Relaxed structures from a DFT study of these cases:
- an O vacancy with added H near the interface of Al2O3 on 4H-SiC(0001)
- an O vacancy near the interface of Al2O3 on 4H-SiC(0001)

They can include metastable forms and reference structures, such as a clean host or a free molecule. Learned potentials proposed many of the starting structures, and made any amorphous part.

A periodic cell (Al50C75H4O80Si75, charge -2), relaxed in r2SCAN:
284
Lattice="11.0974 0 0 -0.4268 11.0892 0 0.2194 0.2714 24.2736" pbc="T T T"
C 8.181 0.771 0.117
C 10.339 3.048 0.189
C 7.33 3.73 0.189
C 4.291 4.422 0.164
C 6.489 6.639 0.212
C 0.446 8.184 0.192
C 8.683 8.891 0.249
C 5.585 9.607 0.168
C 0.059 0.061 0.297
C 5.186 1.501 0.305
C 1.299 5.206 0.333
C 3.437 7.498 0.279
C 2.598 10.458 0.272
C 2.223 2.313 0.365
C 9.467 5.961 0.401
Si 6.49 0.245 0.793
Si 8.618 2.5 0.77
Si 5.622 3.257 0.824
Si 4.747 6.174 0.757
Si 1.71 6.991 0.843
Si 6.896 8.385 0.776
Si 0.468 1.817 0.87
Si 7.741 5.434 0.883
Si 3.929 9.193 0.897
Si 0.884 9.876 0.872
Si 9.004 10.662 0.852
Si 3.502 1.055 0.969
Si 2.646 4.037 0.981
Si 10.712 4.716 1.009
Si 9.922 7.679 0.972
C 6.483 0.293 2.709
C 8.616 2.518 2.703
C 5.62 3.27 2.728
C 4.75 6.223 2.693
C 6.92 8.435 2.697
C 9.034 10.661 2.744
C 3.488 1.057 2.81
C 0.504 1.799 2.761
C 2.631 4.025 2.825
C 10.734 4.736 2.848
C 7.747 5.469 2.768
C 1.763 6.96 2.752
C 9.896 7.699 2.823
C 3.905 9.202 2.766
C 0.93 9.918 2.76
Si 6.908 2.03 3.348
Si 5.202 7.947 3.347
Si 1.771 0.556 3.401
Si 9.883 1.301 3.379
Si 3.93 2.793 3.413
Si 0.924 3.511 3.441
Si 9.014 4.235 3.411
Si 6.035 4.998 3.375
Si 3.062 5.761 3.401
Si 0.076 6.473 3.443
Si 8.176 7.203 3.393
Si 2.202 8.687 3.397
Si 10.314 9.436 3.402
Si 7.329 10.161 3.368
Si 4.36 10.911 3.4
C 1.779 0.57 5.282
C 9.888 1.314 5.274
C 6.903 2.048 5.251
C 3.925 2.8 5.287
C 0.932 3.524 5.314
C 9.029 4.262 5.294
C 6.042 5.016 5.272
C 3.066 5.762 5.292
C 0.081 6.484 5.318
C 8.182 7.224 5.281
C 5.202 7.962 5.25
C 2.211 8.7 5.284
C 10.318 9.449 5.281
C 7.331 10.176 5.262
C 4.35 10.922 5.276
Si 6.483 0.325 5.901
Si 3.497 1.072 5.899
Si 0.498 1.796 5.921
Si 8.6 2.542 5.912
Si 5.636 3.291 5.908
Si 2.645 4.033 5.919
Si 10.741 4.758 5.933
Si 7.752 5.504 5.915
Si 4.773 6.252 5.92
Si 1.788 6.986 5.942
Si 9.891 7.725 5.919
Si 6.903 8.458 5.909
Si 3.927 9.195 5.907
Si 0.928 9.932 5.91
Si 9.036 10.677 5.907
C 6.483 0.337 7.77
C 3.501 1.092 7.758
C 0.504 1.806 7.798
C 8.599 2.557 7.79
C 5.64 3.31 7.788
C 2.646 4.042 7.794
C 10.745 4.769 7.81
C 7.766 5.523 7.795
C 4.774 6.266 7.808
C 1.791 6.991 7.825
C 9.899 7.739 7.795
C 6.906 8.469 7.785
C 3.929 9.214 7.784
C 0.935 9.937 7.781
C 9.043 10.687 7.784
Si 8.175 0.824 8.43
Si 5.217 1.573 8.417
Si 2.22 2.315 8.412
Si 10.308 3.035 8.427
Si 7.339 3.812 8.444
Si 4.354 4.537 8.438
Si 1.36 5.259 8.446
Si 9.471 6.024 8.442
Si 6.487 6.75 8.449
Si 0.506 8.224 8.45
Si 8.606 8.967 8.428
Si 2.649 10.46 8.385
Si -0.338 11.162 8.432
Si 3.501 7.511 8.474
Si 5.639 9.714 8.458
C 2.65 10.514 10.225
C 8.191 0.834 10.287
C 5.211 1.606 10.271
C 2.214 2.34 10.3
C 10.298 3.037 10.303
C 4.345 4.547 10.333
C 1.354 5.249 10.338
C 9.49 6.054 10.318
C 6.495 6.748 10.332
C 8.609 8.981 10.303
C 5.662 9.724 10.324
C -0.316 11.151 10.332
C 7.345 3.84 10.357
C 3.488 7.532 10.38
C 0.52 8.23 10.357
Si 3.521 1.133 10.863
Si 0.508 1.815 10.889
Si 8.576 2.534 10.882
Si 5.633 3.303 10.909
Si 2.642 4.041 10.935
Si 10.72 4.768 10.942
Si 1.786 6.966 10.947
Si 1.028 9.947 10.927
Si 9.029 10.705 10.887
Si 7.809 5.582 11.014
Si 4.783 6.286 10.957
Si 9.889 7.787 10.962
Si 6.893 8.484 10.976
Si 3.96 9.342 11.01
Si 6.472 0.359 11.169
H 0.532 1.798 12.368
H 4.778 6.238 12.444
O 3.527 1.158 12.545
O 8.43 2.487 12.543
O 10.59 4.682 12.527
O 9.089 10.752 12.536
O 5.585 3.216 12.572
O 2.741 3.956 12.618
O 1.738 6.786 12.583
O 9.771 7.98 12.624
O 6.934 8.311 12.575
O 1.352 9.827 12.576
O 8.037 5.722 12.66
Al 3.16 10.374 13.121
Al 4.024 2.787 13.55
Al 9.285 4.194 13.626
Al 8.085 7.44 13.566
Al 9.5 1.091 13.717
Al 6.863 2.389 13.769
Al 10.057 9.479 13.766
Al 1.849 7.999 13.859
Al 2.437 5.108 14.045
O 3.428 8.79 14.036
O 10.189 2.669 14.157
O 10.472 11.156 14.394
O 7.911 0.994 14.574
O 5.232 1.971 14.616
O 7.688 3.815 14.574
O 8.624 8.934 14.643
O 3.876 4.249 14.744
O 0.379 8.671 14.734
O 2.724 10.887 14.828
O 1.865 1.944 14.914
O 2.561 6.658 14.868
Al 1.464 0.26 14.995
O 9.688 5.318 15.025
O 1.075 4.532 15.062
Al 0.472 2.88 15.158
O 7.554 6.847 15.235
O 5.112 10.549 15.623
Al 7.874 5.157 15.741
Al 3.74 9.459 15.655
Al 6.712 11.214 15.876
Al 4.755 1.133 16.12
Al 0.005 5.532 16.085
Al 8.092 8.391 16.246
Al 4.437 4.329 16.411
Al 2.773 7.07 16.554
Al 0.327 8.623 16.595
O 10.758 2.349 16.691
O 2.284 8.928 16.695
O 0.499 10.726 16.651
O 6.253 4.451 16.772
O 0.877 6.91 16.762
O 4.439 7.833 16.802
O 6.428 1.404 16.934
O 7.448 10.027 16.946
O 4.191 2.729 17.086
O 9.662 8.441 17.158
O 3.682 0.34 17.325
O 8.928 5.111 17.302
O 3.219 5.436 17.284
Al 11.206 0.938 17.65
Al 6.751 2.957 17.703
O 0.315 4.645 17.695
O 7.255 7.437 17.71
Al 9.965 3.57 17.846
Al 1.874 10.409 17.852
O 8.437 2.693 18.217
Al 5.565 7.737 18.152
Al 3.319 1.874 18.363
Al 1.901 5.023 18.43
Al 8.632 6.506 18.357
O 1.643 1.118 18.549
O 0.56 9.057 18.594
O 9.542 11.176 18.591
Al 7.105 10.276 18.707
O 5.515 9.438 18.848
Al 9.866 9.079 18.989
O 2.454 3.429 19.118
O 10.586 2.559 19.274
O 2.681 9.895 19.324
O 6.113 3.449 19.387
O 9.824 7.237 19.427
Al 9.077 1.456 19.456
O 5.35 6.431 19.503
O 7.333 0.761 19.612
O 4.574 1.144 19.58
O 8.141 9.23 19.639
Al 4.282 10.443 19.62
O 8.13 5.506 19.749
O 1.699 6.357 19.652
Al 1.749 8.363 19.827
Al 6.47 5.095 19.93
Al 1.101 2.647 19.973
Al 5.898 2.022 20.465
O 3.319 8.045 20.643
Al 9.452 6.255 20.909
O 10.186 9.672 20.927
Al 4.43 6.85 21.032
O 1.533 1.289 21.096
O 0.77 4.051 21.125
O 9.613 1.117 21.234
Al 1.536 5.722 21.374
Al 8.509 9.144 21.414
O 4.5 10.248 21.4
O 1.345 9.1 21.51
Al 10.736 11.309 21.497
O 3.451 5.426 21.589
O 4.468 2.54 21.655
O -0.041 6.806 21.705
O 8.306 7.349 21.731
O 7.224 2.315 21.793
O 6.476 5.118 21.776
O 5.732 7.833 21.838
O 9.302 4.635 21.973
Al 3.015 9.303 22.019
O 7.264 10.313 21.991
Al 3.024 1.421 22.103
Al 8.252 0.903 22.386
Al 7.695 3.93 22.492
Al 0.005 8.481 22.517
Al 5.733 9.554 22.472
Al 3.959 4.037 22.612
Al 6.89 6.75 22.56
Al 10.907 4.095 22.657
O 2.782 10.944 23.027
O 3.546 8.053 23.133
O 9.379 9.117 23.109
O 0.37 0.294 23.152
O 2.618 2.794 23.168
O 1.248 5.205 23.176
H 5.379 1.766 23.486
H 9.742 6.267 23.587

A periodic cell (Al50C75H4O80Si75, charge -1, net moment 1 μB), relaxed in r2SCAN:
284
Lattice="11.0974 0 0 -0.4268 11.0892 0 0.2194 0.2714 24.2736" pbc="T T T"
C 8.183 0.769 0.117
C 10.339 3.044 0.188
C 7.331 3.726 0.189
C 4.292 4.418 0.162
C 6.49 6.635 0.211
C 0.448 8.181 0.191
C 8.686 8.887 0.246
C 5.588 9.604 0.166
C 0.061 0.058 0.296
C 5.187 1.497 0.303
C 1.3 5.201 0.331
C 3.437 7.492 0.275
C 2.599 10.453 0.271
C 2.224 2.309 0.364
C 9.469 5.957 0.4
Si 6.492 0.242 0.789
Si 8.619 2.497 0.766
Si 5.623 3.253 0.819
Si 4.748 6.169 0.752
Si 1.711 6.986 0.839
Si 6.898 8.38 0.771
Si 9.006 10.658 0.847
Si 0.47 1.813 0.867
Si 7.742 5.43 0.879
Si 3.93 9.188 0.891
Si 0.885 9.872 0.869
Si 3.503 1.051 0.966
Si 2.647 4.033 0.978
Si 10.713 4.712 1.006
Si 9.924 7.674 0.968
C 6.484 0.288 2.708
C 8.618 2.514 2.702
C 5.622 3.265 2.727
C 4.751 6.216 2.691
C 6.922 8.429 2.694
C 9.036 10.656 2.742
C 3.489 1.052 2.808
C 0.506 1.794 2.76
C 2.632 4.02 2.825
C 10.735 4.73 2.847
C 7.749 5.463 2.767
C 1.764 6.953 2.75
C 9.898 7.694 2.821
C 3.906 9.195 2.763
C 0.931 9.913 2.759
Si 6.91 2.025 3.341
Si 5.203 7.94 3.339
Si 1.772 0.551 3.396
Si 9.885 1.296 3.373
Si 3.931 2.788 3.407
Si 0.926 3.506 3.437
Si 9.016 4.23 3.406
Si 6.036 4.993 3.369
Si 3.063 5.755 3.397
Si 0.078 6.467 3.438
Si 8.178 7.196 3.385
Si 2.203 8.68 3.39
Si 10.315 9.43 3.395
Si 7.331 10.154 3.358
Si 4.36 10.904 3.391
C 6.905 2.042 5.249
C 5.203 7.954 5.247
C 1.78 0.564 5.282
C 9.89 1.308 5.272
C 3.927 2.794 5.286
C 0.934 3.518 5.314
C 9.032 4.256 5.293
C 6.044 5.009 5.271
C 3.067 5.755 5.291
C 0.084 6.477 5.317
C 8.185 7.215 5.278
C 2.211 8.692 5.281
C 10.321 9.441 5.277
C 7.333 10.168 5.257
C 4.35 10.915 5.272
Si 6.484 0.317 5.882
Si 3.497 1.066 5.888
Si 0.5 1.792 5.916
Si 8.604 2.537 5.901
Si 5.636 3.285 5.899
Si 2.646 4.027 5.915
Si 10.743 4.751 5.93
Si 7.755 5.497 5.908
Si 4.774 6.244 5.915
Si 1.79 6.978 5.937
Si 9.894 7.717 5.911
Si 6.906 8.447 5.894
Si 3.926 9.185 5.893
Si 0.929 9.925 5.903
Si 9.04 10.669 5.893
C 6.484 0.326 7.76
C 3.501 1.085 7.757
C 0.505 1.8 7.798
C 8.604 2.551 7.787
C 5.641 3.303 7.788
C 2.648 4.035 7.796
C 10.747 4.761 7.812
C 7.769 5.513 7.793
C 4.776 6.257 7.809
C 1.792 6.983 7.826
C 9.901 7.732 7.791
C 6.909 8.455 7.776
C 3.927 9.201 7.776
C 0.936 9.929 7.777
C 9.048 10.678 7.774
Si 8.187 0.817 8.389
Si 5.214 1.57 8.386
Si 2.22 2.31 8.409
Si 10.311 3.03 8.428
Si 7.343 3.806 8.44
Si 4.353 4.53 8.436
Si 1.362 5.252 8.446
Si 9.474 6.018 8.437
Si 6.489 6.736 8.443
Si 0.508 8.216 8.445
Si 8.61 8.957 8.417
Si 5.635 9.689 8.414
Si 2.648 10.45 8.377
Si -0.335 11.157 8.423
Si 3.5 7.498 8.471
C 2.648 10.504 10.219
C 8.195 0.824 10.263
C 5.217 1.595 10.267
C 2.22 2.331 10.303
C 10.293 3.026 10.315
C 4.349 4.532 10.338
C 1.358 5.242 10.341
C 9.493 6.049 10.315
C 6.497 6.738 10.33
C 8.609 8.973 10.294
C 5.654 9.693 10.298
C -0.321 11.148 10.323
C 7.348 3.835 10.361
C 3.492 7.523 10.384
C 0.52 8.224 10.355
Si 6.485 0.328 10.877
Si 3.512 1.114 10.864
Si 0.509 1.806 10.893
Si 8.569 2.531 10.892
Si 5.643 3.306 10.919
Si 2.643 4.034 10.943
Si 10.724 4.767 10.94
Si 1.018 9.943 10.918
Si 9.039 10.687 10.884
Si 7.819 5.58 11.015
Si 4.786 6.276 10.962
Si 1.784 6.96 10.955
Si 9.893 7.782 10.964
Si 6.906 8.463 10.966
Si 3.941 9.327 11.016
H 0.537 1.782 12.372
H 4.788 6.226 12.448
O 3.563 1.134 12.541
O 8.356 2.402 12.535
O 10.599 4.703 12.525
O 9.058 10.761 12.527
O 5.595 3.174 12.578
O 2.744 3.948 12.625
O 1.733 6.789 12.59
O 9.763 7.992 12.622
O 6.927 8.325 12.567
O 1.327 9.851 12.564
O 8.049 5.729 12.661
Al 3.098 10.357 13.129
Al 4.001 2.773 13.571
Al 8.08 7.464 13.575
Al 9.469 1.117 13.702
Al 9.309 4.292 13.655
Al 6.871 2.475 13.846
Al 10.055 9.491 13.776
Al 1.839 7.974 13.892
O 3.405 8.791 14.044
O 10.153 2.708 14.134
Al 2.438 5.098 14.064
O 10.45 11.182 14.382
O 7.87 1.008 14.559
O 5.239 1.984 14.626
O 7.711 3.875 14.582
O 8.614 8.952 14.642
O 0.37 8.678 14.738
O 1.854 1.966 14.848
O 3.879 4.243 14.754
O 2.692 10.891 14.82
O 2.566 6.648 14.883
Al 1.442 0.284 15
O 9.696 5.398 15.033
Al 0.453 2.889 15.132
O 1.059 4.54 15.062
O 7.531 6.872 15.231
O 5.102 10.569 15.611
Al 3.722 9.484 15.662
Al 7.863 5.2 15.775
Al 6.706 11.218 15.882
Al 4.771 1.155 16.143
Al 0.012 5.551 16.106
Al 8.087 8.404 16.253
Al 4.439 4.343 16.425
Al 2.778 7.082 16.569
Al 0.324 8.635 16.609
O 0.488 10.753 16.65
O 10.757 2.359 16.671
O 2.277 8.944 16.693
O 6.261 4.461 16.772
O 0.886 6.925 16.773
O 4.435 7.847 16.811
O 6.443 1.421 16.934
O 7.442 10.035 16.946
O 4.202 2.74 17.094
O 9.659 8.444 17.158
O 3.679 0.352 17.31
O 8.937 5.126 17.304
O 3.223 5.443 17.291
Al 11.2 0.965 17.669
Al 6.759 2.97 17.721
O 0.322 4.653 17.703
O 7.255 7.438 17.707
Al 9.974 3.577 17.845
Al 1.867 10.43 17.853
O 8.446 2.708 18.225
Al 5.565 7.744 18.16
Al 3.326 1.881 18.371
Al 1.908 5.029 18.443
Al 8.639 6.523 18.366
O 1.653 1.122 18.548
O 0.558 9.071 18.588
O 9.534 11.176 18.588
Al 7.108 10.282 18.714
O 5.518 9.446 18.85
Al 9.867 9.094 18.997
O 2.461 3.432 19.122
O 10.609 2.536 19.246
O 2.68 9.906 19.318
O 6.115 3.458 19.391
O 9.832 7.247 19.433
Al 9.078 1.458 19.459
O 5.352 6.437 19.506
O 7.337 0.769 19.609
O 4.583 1.145 19.572
O 8.139 9.229 19.639
Al 4.283 10.443 19.628
O 8.133 5.514 19.748
O 1.702 6.365 19.656
Al 1.753 8.373 19.824
Al 6.473 5.104 19.936
Al 1.109 2.65 19.978
Al 5.897 2.026 20.469
O 3.328 8.059 20.633
Al 9.456 6.258 20.913
O 10.186 9.681 20.922
Al 4.428 6.857 21.037
O 1.537 1.289 21.096
O 0.764 4.054 21.118
O 9.618 1.131 21.233
Al 1.534 5.726 21.377
Al 8.512 9.146 21.415
O 4.501 10.256 21.405
O 1.346 9.099 21.507
Al 10.738 11.314 21.498
O 3.449 5.429 21.588
O 4.467 2.539 21.652
O -0.039 6.806 21.711
O 8.308 7.351 21.734
O 7.223 2.316 21.793
O 6.478 5.121 21.778
O 5.733 7.838 21.84
O 9.303 4.635 21.972
Al 3.016 9.303 22.02
O 7.269 10.319 21.988
Al 3.025 1.418 22.106
Al 8.255 0.907 22.384
Al 7.696 3.931 22.492
Al 0.01 8.479 22.519
Al 5.738 9.559 22.469
Al 3.957 4.038 22.609
Al 6.891 6.752 22.559
Al 10.906 4.091 22.654
O 2.781 10.94 23.029
O 3.54 8.044 23.127
O 9.384 9.119 23.107
O 0.375 0.297 23.152
O 2.619 2.792 23.168
O 1.249 5.198 23.175
H 5.381 1.762 23.484
H 9.744 6.262 23.586

A periodic cell (Al50C75H4O80Si75), relaxed in r2SCAN:
284
Lattice="11.0974 0 0 -0.4268 11.0892 0 0.2194 0.2714 24.2736" pbc="T T T"
C 8.183 0.768 0.117
C 10.339 3.043 0.188
C 7.332 3.726 0.189
C 4.293 4.417 0.162
C 6.491 6.635 0.212
C 0.449 8.181 0.191
C 8.686 8.887 0.246
C 5.589 9.604 0.166
C 0.062 0.058 0.297
C 5.188 1.497 0.304
C 1.3 5.2 0.329
C 3.438 7.492 0.276
C 2.6 10.453 0.272
C 2.225 2.308 0.364
C 9.469 5.956 0.399
Si 4.749 6.168 0.748
Si 6.492 0.241 0.785
Si 8.62 2.497 0.762
Si 5.625 3.254 0.815
Si 1.711 6.985 0.834
Si 6.898 8.38 0.767
Si 9.006 10.658 0.844
Si 0.471 1.813 0.863
Si 7.743 5.43 0.875
Si 3.931 9.188 0.888
Si 0.886 9.872 0.866
Si 3.504 1.051 0.964
Si 2.648 4.033 0.975
Si 10.714 4.712 1.002
Si 9.925 7.674 0.964
C 6.484 0.289 2.709
C 8.618 2.514 2.704
C 5.622 3.265 2.728
C 4.751 6.217 2.691
C 1.765 6.953 2.75
C 6.923 8.43 2.695
C 9.036 10.657 2.743
C 3.49 1.052 2.81
C 0.507 1.795 2.76
C 2.633 4.021 2.825
C 10.736 4.731 2.846
C 7.75 5.464 2.767
C 9.899 7.694 2.82
C 3.906 9.196 2.764
C 0.932 9.914 2.759
Si 6.91 2.026 3.335
Si 5.203 7.94 3.333
Si 1.772 0.552 3.39
Si 9.886 1.297 3.366
Si 3.931 2.79 3.402
Si 0.927 3.507 3.433
Si 9.017 4.232 3.4
Si 6.036 4.994 3.364
Si 3.063 5.755 3.392
Si 0.079 6.467 3.433
Si 8.179 7.197 3.379
Si 2.202 8.68 3.384
Si 10.316 9.43 3.388
Si 7.332 10.155 3.352
Si 4.361 10.905 3.386
C 5.203 7.954 5.245
C 1.78 0.565 5.281
C 9.892 1.31 5.27
C 6.905 2.044 5.254
C 3.927 2.796 5.286
C 0.934 3.52 5.314
C 9.033 4.26 5.291
C 6.045 5.012 5.271
C 3.067 5.756 5.291
C 0.084 6.478 5.316
C 8.186 7.216 5.276
C 2.21 8.693 5.279
C 10.322 9.441 5.273
C 7.333 10.169 5.259
C 4.35 10.916 5.276
Si 6.484 0.318 5.87
Si 3.493 1.069 5.878
Si 0.501 1.796 5.91
Si 8.608 2.542 5.888
Si 5.635 3.291 5.888
Si 2.645 4.029 5.912
Si 10.745 4.754 5.926
Si 7.756 5.498 5.902
Si 4.773 6.244 5.91
Si 1.789 6.978 5.932
Si 9.895 7.717 5.904
Si 6.906 8.444 5.882
Si 3.923 9.182 5.881
Si 0.929 9.926 5.895
Si 9.045 10.67 5.877
C 6.484 0.328 7.779
C 3.495 1.088 7.755
C 0.506 1.805 7.798
C 8.608 2.561 7.781
C 5.641 3.312 7.787
C 2.647 4.037 7.798
C 10.748 4.765 7.813
C 7.77 5.515 7.792
C 4.775 6.258 7.809
C 1.79 6.985 7.825
C 9.9 7.734 7.787
C 6.911 8.451 7.773
C 3.92 9.198 7.771
C 0.937 9.931 7.773
C 9.055 10.677 7.765
Si 8.221 0.829 8.342
Si 5.192 1.594 8.347
Si 2.215 2.317 8.411
Si 10.316 3.037 8.428
Si 7.344 3.813 8.438
Si 4.348 4.537 8.438
Si 1.362 5.255 8.447
Si 9.476 6.021 8.435
Si 6.488 6.731 8.441
Si 0.507 8.218 8.442
Si 8.615 8.955 8.409
Si 5.624 9.659 8.375
Si 2.643 10.449 8.372
Si -0.329 11.161 8.416
Si 3.495 7.493 8.47
C 8.21 0.83 10.243
C 2.645 10.503 10.213
C 5.216 1.602 10.268
C 2.224 2.332 10.308
C 10.29 3.027 10.32
C 4.35 4.532 10.344
C 1.36 5.245 10.345
C 9.494 6.054 10.313
C 6.496 6.743 10.329
C 8.609 8.975 10.287
C 5.644 9.685 10.3
C -0.327 11.155 10.316
Si 6.494 0.33 10.448
C 7.348 3.841 10.362
C 3.492 7.525 10.383
C 0.518 8.232 10.35
Si 3.499 1.103 10.869
Si 0.508 1.808 10.899
Si 8.565 2.546 10.901
Si 5.651 3.326 10.935
Si 10.725 4.774 10.942
Si 1.007 9.95 10.915
Si 9.049 10.676 10.886
Si 2.641 4.038 10.956
Si 7.823 5.59 11.017
Si 4.786 6.28 10.968
Si 1.778 6.968 10.959
Si 9.897 7.783 10.966
Si 6.922 8.457 10.968
Si 3.914 9.322 11.029
H 0.538 1.779 12.375
O 3.588 1.118 12.537
O 8.311 2.348 12.523
O 10.598 4.713 12.524
H 4.792 6.233 12.454
O 9.037 10.77 12.518
O 5.592 3.159 12.582
O 2.743 3.945 12.636
O 1.717 6.812 12.587
O 9.759 8.002 12.618
O 6.923 8.341 12.565
O 1.302 9.892 12.556
O 8.048 5.742 12.66
Al 3.059 10.344 13.144
Al 3.986 2.755 13.592
Al 8.073 7.473 13.585
Al 9.456 1.117 13.703
Al 9.32 4.332 13.674
Al 10.062 9.486 13.789
Al 6.871 2.495 13.878
Al 1.836 7.944 13.924
O 10.134 2.719 14.117
Al 2.438 5.066 14.101
O 3.387 8.789 14.053
O 10.439 11.186 14.377
O 7.857 1.005 14.557
O 5.242 1.977 14.629
O 7.72 3.895 14.577
O 8.612 8.953 14.643
O 0.37 8.675 14.741
O 1.846 1.972 14.8
O 3.88 4.22 14.771
O 2.68 10.893 14.823
O 2.578 6.625 14.891
Al 1.432 0.289 15.004
O 9.697 5.436 15.033
Al 0.439 2.882 15.121
O 1.041 4.534 15.074
O 7.515 6.877 15.228
O 5.102 10.568 15.602
Al 3.718 9.487 15.674
Al 7.853 5.213 15.789
Al 6.707 11.21 15.889
Al -0.001 5.55 16.13
Al 4.783 1.154 16.157
Al 8.085 8.402 16.26
Al 4.446 4.338 16.444
Al 2.783 7.077 16.58
Al 0.325 8.631 16.622
O 0.484 10.76 16.649
O 10.757 2.354 16.661
O 2.272 8.94 16.691
O 6.272 4.455 16.773
O 0.892 6.921 16.774
O 4.435 7.849 16.814
O 6.454 1.421 16.935
O 7.443 10.028 16.949
O 4.211 2.732 17.102
O 9.658 8.433 17.158
O 3.687 0.342 17.307
O 8.955 5.13 17.298
O 3.229 5.437 17.299
Al 11.2 0.972 17.685
Al 6.768 2.965 17.734
O 0.327 4.647 17.717
O 7.256 7.429 17.705
Al 9.982 3.571 17.849
Al 1.865 10.433 17.855
O 8.454 2.71 18.234
Al 5.567 7.742 18.164
Al 3.333 1.873 18.38
Al 8.648 6.527 18.369
O 1.665 1.111 18.546
Al 1.915 5.022 18.454
O 0.557 9.071 18.585
O 9.533 11.165 18.588
Al 7.11 10.278 18.72
O 5.521 9.443 18.851
Al 9.868 9.097 19.004
O 2.469 3.425 19.127
O 10.627 2.509 19.23
O 2.683 9.9 19.313
O 6.117 3.456 19.395
O 9.839 7.248 19.437
Al 9.08 1.448 19.463
O 5.353 6.435 19.506
O 7.341 0.767 19.608
O 4.588 1.14 19.572
O 8.139 9.22 19.641
Al 4.284 10.436 19.631
O 8.138 5.511 19.745
O 1.705 6.364 19.657
Al 1.754 8.372 19.825
Al 6.477 5.105 19.938
Al 1.116 2.648 19.985
Al 5.898 2.025 20.474
O 3.327 8.057 20.637
Al 9.459 6.257 20.915
O 10.185 9.68 20.923
Al 4.429 6.855 21.036
O 1.541 1.285 21.097
O 0.762 4.052 21.115
O 9.622 1.132 21.233
Al 1.536 5.726 21.379
Al 8.511 9.142 21.417
O 4.5 10.256 21.407
O 1.346 9.104 21.506
Al 10.742 11.311 21.499
O 3.449 5.428 21.589
O 4.468 2.537 21.653
O -0.035 6.804 21.714
O 8.311 7.348 21.737
O 7.225 2.314 21.795
O 6.48 5.12 21.779
O 5.734 7.837 21.84
O 9.304 4.633 21.972
Al 3.016 9.302 22.021
O 7.27 10.318 21.988
Al 3.028 1.415 22.107
Al 8.257 0.906 22.383
Al 7.698 3.93 22.49
Al 0.011 8.479 22.516
Al 5.739 9.558 22.468
Al 3.959 4.036 22.607
Al 6.892 6.751 22.558
Al 10.906 4.089 22.653
O 2.782 10.939 23.032
O 3.541 8.044 23.13
O 9.386 9.12 23.108
O 0.376 0.3 23.154
O 2.621 2.79 23.169
O 1.25 5.192 23.175
H 5.381 1.762 23.485
H 9.745 6.261 23.585
